Simulation summary

At the PBEsol+DMFT level, GaRu3Ge2 in No. 187 shows a largest screened d-shell local moment in the paramagnetic phase of 0.369 Bohr magnetons, a largest unscreened (instantaneous) d-shell local moment of 1.528 Bohr magnetons and a quasiparticle mass enhancement of 1.411.
At the PBEsol+DMFT level, RuLa2LiO6 in No. 12 ((001) in-plane biaxial strain of -3.6%, no out-of-plane cell relaxation) shows a largest screened d-shell local moment in the paramagnetic phase of 2.245 Bohr magnetons and a largest unscreened (instantaneous) d-shell local moment of 2.578 Bohr magnetons.
At the PBEsol+DMFT level, Cu3FeTa4 in No. 123 shows a largest screened d-shell local moment in the paramagnetic phase of 0.416 Bohr magnetons, a largest unscreened (instantaneous) d-shell local moment of 1.754 Bohr magnetons and a quasiparticle mass enhancement of 1.094.
At the PBEsol+DMFT level, MgFe2Pd9 in I4/mmm shows a largest screened d-shell local moment in the paramagnetic phase of 2.971 Bohr magnetons and a largest unscreened (instantaneous) d-shell local moment of 3.080 Bohr magnetons.
According to PBEsol+DMFT, NbCo3Te4 in P-43m has a largest screened d-shell local moment in the paramagnetic phase of 0.501 Bohr magnetons and a largest unscreened (instantaneous) d-shell local moment of 1.733 Bohr magnetons.
According to PBEsol+DMFT, CrSi in P212121 has a largest screened d-shell local moment in the paramagnetic phase of 0.583 Bohr magnetons, a largest unscreened (instantaneous) d-shell local moment of 2.018 Bohr magnetons and a quasiparticle mass enhancement of 1.579.
At the PBEsol+DMFT level, W5Ti3 in No. 229 shows a largest screened d-shell local moment in the paramagnetic phase of 0.144 Bohr magnetons, a largest unscreened (instantaneous) d-shell local moment of 1.596 Bohr magnetons and a quasiparticle mass enhancement of 1.062.
According to PBEsol+DMFT, Co4Si5 in No. 139 has a largest screened d-shell local moment in the paramagnetic phase of 0.088 Bohr magnetons, a largest unscreened (instantaneous) d-shell local moment of 1.330 Bohr magnetons and a quasiparticle mass enhancement of 1.262.
At the PBEsol+DMFT level, Co5MoTi6 in No. 71 shows a largest screened d-shell local moment in the paramagnetic phase of 0.431 Bohr magnetons, a largest unscreened (instantaneous) d-shell local moment of 1.695 Bohr magnetons and a quasiparticle mass enhancement of 1.575.
At the PBEsol+DMFT level, PdTeI2 in No. 11 ([100]–[010] shear strain: +1.5%) shows a largest screened d-shell local moment in the paramagnetic phase of 0.021 Bohr magnetons, a largest unscreened (instantaneous) d-shell local moment of 0.713 Bohr magnetons and a quasiparticle mass enhancement of 1.011.
According to PBEsol+DMFT, GaZnNi2Y4 in No. 166 has a largest screened d-shell local moment in the paramagnetic phase of 0.131 Bohr magnetons, a largest unscreened (instantaneous) d-shell local moment of 1.030 Bohr magnetons and a quasiparticle mass enhancement of 1.202.
According to PBEsol+DMFT, Mn3Rh in P-4m2 (+1.8% shear strain between [001] and [110]) has a largest screened d-shell local moment in the paramagnetic phase of 1.726 Bohr magnetons, a largest unscreened (instantaneous) d-shell local moment of 2.638 Bohr magnetons and a quasiparticle mass enhancement of 3.692.
At the PBEsol+DMFT level, CuZnS2O8 in C2/m (+0.75% biaxial strain in the (001) plane) shows a largest screened d-shell local moment in the paramagnetic phase of 0.963 Bohr magnetons and a largest unscreened (instantaneous) d-shell local moment of 0.986 Bohr magnetons.
At the PBEsol+DMFT level, TaW2Co in Fm-3m (remark: not the ground state) shows a largest screened d-shell local moment in the paramagnetic phase of 0.653 Bohr magnetons, a largest unscreened (instantaneous) d-shell local moment of 1.589 Bohr magnetons and a quasiparticle mass enhancement of 1.534.
According to PBEsol+DMFT, Ni8PtPdCo2 in No. 12 has a largest screened d-shell local moment in the paramagnetic phase of 1.440 Bohr magnetons, a largest unscreened (instantaneous) d-shell local moment of 1.817 Bohr magnetons and a quasiparticle mass enhancement of 2.759.
At the PBEsol+DMFT level, NiCoSrP2 in No. 22 (F222-ordered) shows a largest screened d-shell local moment in the paramagnetic phase of 0.291 Bohr magnetons, a largest unscreened (instantaneous) d-shell local moment of 1.419 Bohr magnetons and a quasiparticle mass enhancement of 1.324.
At the PBEsol+DMFT level, Sr2Rh4NiSb3 in P-4m2 shows a largest screened d-shell local moment in the paramagnetic phase of 0.400 Bohr magnetons, a largest unscreened (instantaneous) d-shell local moment of 1.153 Bohr magnetons and a quasiparticle mass enhancement of 1.496.
According to PBEsol+DMFT, L10 MnNi (same cell size and shape as RuMn) has a largest screened d-shell local moment in the paramagnetic phase of 3.441 Bohr magnetons and a largest unscreened (instantaneous) d-shell local moment of 3.619 Bohr magnetons.
At the PBEsol+DMFT level, RuTiSc in No. 189 shows a largest screened d-shell local moment in the paramagnetic phase of 0.205 Bohr magnetons, a largest unscreened (instantaneous) d-shell local moment of 1.625 Bohr magnetons and a quasiparticle mass enhancement of 1.118.
According to PBEsol+DMFT, Ba2FePbF6 in P4/mmm has a largest screened d-shell local moment in the paramagnetic phase of 2.941 Bohr magnetons and a largest unscreened (instantaneous) d-shell local moment of 2.960 Bohr magnetons.
At the PBEsol+DMFT level, CdAu3Mn in No. 11 shows a largest screened d-shell local moment in the paramagnetic phase of 3.827 Bohr magnetons and a largest unscreened (instantaneous) d-shell local moment of 3.908 Bohr magnetons.
At the PBEsol+DMFT level, FeCo3Pt in P21/m (-0.75% biaxial strain in the (001) plane) shows a largest screened d-shell local moment in the paramagnetic phase of 2.079 Bohr magnetons and a largest unscreened (instantaneous) d-shell local moment of 2.527 Bohr magnetons.
According to PBEsol+DMFT, OsNi12Ga3 in P4/mmm has a largest screened d-shell local moment in the paramagnetic phase of 0.166 Bohr magnetons, a largest unscreened (instantaneous) d-shell local moment of 1.048 Bohr magnetons and a quasiparticle mass enhancement of 1.554.
At the PBEsol+DMFT level, NiSmSi in No. 109 shows a largest screened d-shell local moment in the paramagnetic phase of 0.053 Bohr magnetons, a largest unscreened (instantaneous) d-shell local moment of 1.003 Bohr magnetons and a quasiparticle mass enhancement of 1.117.
According to PBEsol+DMFT, LaTiP2 in R-3m has a largest screened d-shell local moment in the paramagnetic phase of 0.149 Bohr magnetons, a largest unscreened (instantaneous) d-shell local moment of 1.551 Bohr magnetons and a quasiparticle mass enhancement of 1.134.
At the PBEsol+DMFT level, Al4Fe5Cr in No. 123 (+2.25% [001] uniaxial strain, lateral dimensions fixed) shows a largest screened d-shell local moment in the paramagnetic phase of 0.628 Bohr magnetons, a largest unscreened (instantaneous) d-shell local moment of 2.020 Bohr magnetons and a quasiparticle mass enhancement of 1.693.
According to PBEsol+DMFT, C15 TaCo2 in Fd-3m has a largest screened d-shell local moment in the paramagnetic phase of 0.272 Bohr magnetons, a largest unscreened (instantaneous) d-shell local moment of 1.499 Bohr magnetons and a quasiparticle mass enhancement of 1.411.
According to PBEsol+DMFT, VNiO4 in No. 13 (P = 3 GPa) has a largest screened d-shell local moment in the paramagnetic phase of 0.825 Bohr magnetons, a largest unscreened (instantaneous) d-shell local moment of 1.400 Bohr magnetons and a quasiparticle mass enhancement of 2.817.
According to PBEsol+DMFT, MgRuBa2N in No. 123 has a largest screened d-shell local moment in the paramagnetic phase of 0.079 Bohr magnetons, a largest unscreened (instantaneous) d-shell local moment of 1.490 Bohr magnetons and a quasiparticle mass enhancement of 1.083.
At the PBEsol+DMFT level, In3Al5Cu4Co2 in No. 5 shows a largest screened d-shell local moment in the paramagnetic phase of 0.102 Bohr magnetons, a largest unscreened (instantaneous) d-shell local moment of 1.310 Bohr magnetons and a quasiparticle mass enhancement of 1.155.
At the PBEsol+DMFT level, Al4Fe2Mn in No. 166 (P = 20 GPa) shows a largest screened d-shell local moment in the paramagnetic phase of 2.715 Bohr magnetons and a largest unscreened (instantaneous) d-shell local moment of 3.020 Bohr magnetons.
At the PBEsol+DMFT level, AgCrP2S6 (silver chromium thiophosphate) in No. 13 (+2.4% [001] uniaxial strain, lateral dimensions fixed) (remark: not the ground state) shows a largest screened d-shell local moment in the paramagnetic phase of 3.170 Bohr magnetons and a largest unscreened (instantaneous) d-shell local moment of 3.372 Bohr magnetons.